First-principles data

TM gives intermetallic Ti₅Ga₃ (Cmmm) a density of states within about 0.2 eV of the Fermi energy of 0.902 states/eV per atom.
r²SCAN gives intermetallic HfGa₂ (Cmcm) (remark: doubtful) a density of states within about 0.2 eV of the Fermi energy of 0.471 states/eV per atom.
PBEsol gives intermetallic FeIrPtGa (F4̄3m) (cell parameters taken from FeIrNiGa) a density of states within about 0.2 eV of the Fermi energy of 1.017 states/eV per atom, a mean Fermi speed of 2.275 10⁵ m/s, a spin polarization P close to the Fermi level of -76.36 % and a highest spin magnetic moment among all atomic sites of 2.825 μB.
r²SCAN predicts that Hf4ZrRh (P4/mmm) (-0.5% uniaxial strain along [001]) has a density of states within about 0.2 eV of the Fermi energy of 0.932 states/eV per atom, a ΔE vs. the undeformed cell of 0.221 meV/atom and a uniaxial stress σ (positive in tension) of -0.380 GPa.
WC predicts that intermetallic ScAu₄Sn (F4̄3m) (cell parameters taken from ScCu₄Sn) has a density of states within about 0.2 eV of the Fermi energy of 0.578 states/eV per atom.
HSE06 gives Ir7Pb (Fm-3m) (remark: doubtful) a density of states within about 0.2 eV of the Fermi energy of 0.462 states/eV per atom.
PBEsol gives Co₃GeSi (Cmcm) (under biaxial strain of -2.4% in the (001) plane, other dimensions fixed) a density of states within about 0.2 eV of the Fermi energy of 0.546 states/eV per atom, a spin polarization P close to the Fermi level of -4.46 %, a highest spin magnetic moment among all atomic sites of 0.575 μB and a mean biaxial stress (tension positive) of -12.32 GPa.
WC predicts that SrRuO₃ (SRO) (P6₃mc) (at 10 GPa) has a density of states within about 0.2 eV of the Fermi energy of 0.671 states/eV per atom.
HSE06 predicts that intermetallic Cu₂InSn (Amm2) has a density of states within about 0.2 eV of the Fermi energy of 0.261 states/eV per atom and a mean Fermi speed of 13.03 10⁵ m/s.
r²SCAN predicts that LaSiBi2 (P4/mmm) (on the lattice of LaGeBi2) (remark: doubtful) has a density of states within about 0.2 eV of the Fermi energy of 0.639 states/eV per atom and a mean Fermi speed of 6.831 10⁵ m/s.
vdW-DF-cx predicts that vanadium dioxide(R) has a density of states within about 0.2 eV of the Fermi energy of 0.504 states/eV per atom, a spin polarization P close to the Fermi level of 93.81 % and a highest spin magnetic moment among all atomic sites of 1.011 μB.
optB86b-vdW predicts that C₄PV₄W (R3̄m) has a density of states within about 0.2 eV of the Fermi energy of 0.743 states/eV per atom.
HSE06 predicts that PtCuAl3 (I4mm) has a density of states within about 0.2 eV of the Fermi energy of 0.172 states/eV per atom.
TPSS predicts that intermetallic Zr₃Pd₂NiAl₃ (P6̄2m) (under uniaxial strain of +1% in the [112̄0] direction, other dimensions fixed) has a density of states within about 0.2 eV of the Fermi energy of 0.491 states/eV per atom.
PBEsol predicts that intermetallic Hf₆PtAl₂ (P6̄2m) (uniaxial strain ε = -0.8% along [11̄00]) has a density of states within about 0.2 eV of the Fermi energy of 0.868 states/eV per atom, a ΔE vs. the undeformed cell of 0.651 meV/atom and a uniaxial stress σ (positive in tension) of -1.319 GPa.
r2SCAN+rVV10 predicts that intermetallic TaCoIr (Cmcm) (cell parameters taken from TaCoNi) has a density of states within about 0.2 eV of the Fermi energy of 0.719 states/eV per atom.
TPSS predicts that Sr2Pt4SnGeSi2 (P-4m2) (at 16 GPa) has a density of states within about 0.2 eV of the Fermi energy of 0.397 states/eV per atom.
HSE06 predicts that intermetallic Ta₅W₄Mo (P4/mmm) (uniaxial strain ε = -3% along [110]) has a density of states within about 0.2 eV of the Fermi energy of 0.558 states/eV per atom and a uniaxial stress σ (positive in tension) of -6.590 GPa.
OFR2 gives intermetallic Nb₃Au₂ (I4/mmm) (uniaxial strain ε = +3% along [001]) a density of states within about 0.2 eV of the Fermi energy of 0.717 states/eV per atom, a ΔE vs. the undeformed cell of 8.507 meV/atom and a uniaxial stress σ (positive in tension) of 4.994 GPa.
PBEsol predicts that intermetallic Re₂IrNi₃Ga₂ (P4̄m2) has a density of states within about 0.2 eV of the Fermi energy of 0.992 states/eV per atom, a Voigt–Reuss–Hill shear modulus of 68.25 GPa, a polycrystalline Young's modulus (Hill) of 188.2 GPa, an elastic stiffness constant C11 of 302.4 GPa, an elastic stiffness constant C12 of 249.6 GPa and an elastic stiffness constant C13 of 223.2 GPa.
LDA predicts that GeNi₃SiTi (P6̄m2) (at 4 GPa) has a density of states within about 0.2 eV of the Fermi energy of 0.704 states/eV per atom.
LDA gives Mg2CdH6 (Fm-3m) (on the lattice of Mg2FeH6) a density of states within about 0.2 eV of the Fermi energy of 0.161 states/eV per atom.
PBEsol+SOC predicts that intermetallic Ca₃LaPd₄ (P4/mmm) has a density of states within about 0.2 eV of the Fermi energy of 0.359 states/eV per atom.
r²SCAN predicts that PtAu4Zn4 (I4/mmm) has a density of states within about 0.2 eV of the Fermi energy of 0.316 states/eV per atom.
PBEsol+SOC predicts that VMn2Si (P4/mmm) (+3% biaxial strain in the (001) plane) has a density of states within about 0.2 eV of the Fermi energy of 0.753 states/eV per atom, a highest spin magnetic moment among all atomic sites of 0.600 μB and a max. abs. orbital moment on a single atom of 0.011 μB.
r²SCAN gives HfZrNi₄Si₄ (hafnium zirconium nickel silicide) (Cmmm) a density of states within about 0.2 eV of the Fermi energy of 0.542 states/eV per atom.
HSE06 predicts that NbO2 (Fm-3m) has a density of states within about 0.2 eV of the Fermi energy of 0.854 states/eV per atom, a mean Fermi speed of 2.400 10⁵ m/s and an energy relative to the I41/a phase of 352.3 meV/atom.
PBEsol gives Ti3VCrN5 (R3m) (+2% biaxial strain in the (0001) plane) a density of states within about 0.2 eV of the Fermi energy of 0.502 states/eV per atom, a spin polarization P close to the Fermi level of -1.67 %, a highest spin magnetic moment among all atomic sites of 1.883 μB, a ΔE vs. the undeformed cell of 12.42 meV/atom and a mean biaxial stress (tension positive) of 10.80 GPa.
HSE06 gives intermetallic Nb₂Co₄Al₃ (P3̄m1) a density of states within about 0.2 eV of the Fermi energy of 0.352 states/eV per atom, a spin polarization P close to the Fermi level of 13.02 % and a highest spin magnetic moment among all atomic sites of 1.734 μB.
PBEsol gives half-Heusler LiInSn (F-43m) a density of states within about 0.2 eV of the Fermi energy of 0.061 states/eV per atom, a Voigt–Reuss–Hill shear modulus of 24.41 GPa, a polycrystalline Young's modulus (Hill) of 60.94 GPa, an elastic stiffness constant C11 of 64.78 GPa, an elastic stiffness constant C12 of 28.18 GPa and an elastic stiffness constant C44 of 29.60 GPa.
optB88-vdW gives Re₂S₄Te₂W (P3m1) a density of states within about 0.2 eV of the Fermi energy of 0.435 states/eV per atom.
LDA gives NiAgPd2In2 (P3m1) (on the lattice of NiAgCu2In2) a density of states within about 0.2 eV of the Fermi energy of 0.426 states/eV per atom.